DFT results

| compound | system | functional | remark | result |
|---|---|---|---|---|
| O interstitial in low-density amorphous InGaZnO$_{4}$ (5.53 g/cm³) | at a site where it rests at charge 0 as a peroxide ion, with O bonded to Zn at 2.05 Å, Zn at 2.05 Å, Zn at 2.35 Å, and O bonded to Zn at 2.14 Å, In at 2.20 Å, In at 2.26 Å | HISS | a learned potential made the glass; not checked against measurements, and a related check on crystals missed; one site in one model | charge-state transition level (−2/0) under the CBM 1.36 eV; charge-state transition level (−2/0) referenced to the VBM 2.08 eV |
| halite-type Ga$_{0.75}$Sc$_{0.25}$N with indium replacing 16.7% of the host cations | cell and ions relaxed to zero stress, single Ga$_{28}$Sc$_{12}$In$_{8}$N$_{48}$ SQS cell | r²SCAN+rVV10 | - | effective coordination number of Ga 5.8; d$_{mean}$(Ga), bond length 2.139 Å; effective coordination number of Sc 5.9; d$_{mean}$(Sc), bond length 2.213 Å; effective coordination number of In 5.9; d$_{mean}$(In), bond length 2.250 Å |
| clean (111)A surface of GaAs with 2×2 reconstruction | neutral Al atom on Ga's site, surface cell area 1.66 nm² | ωB97M-V//r²SCAN+rVV10 | r2SCAN+rVV10 missed its lab check | segregation energy from the fifth atomic layer to the top atomic layer (negative if favourable) 0.25 eV; E$_{seg}$ (atomic layer 5 → 3, negative if favorable) -0.02 eV |
| gas-phase reaction CoCp2 + SiH(NH2)3 → CoHCp + Si(NH2)3(cyclo[CHCHCHCHCH]) | second reactant: a molecular model of a hydride on nitride; surface modeled: silicon nitride | PBE0-D3(BJ)//ωB97X-D3(BJ) | not checked against measurements | H(products) − H(reactants) at 298 K 130.1 kJ/mol |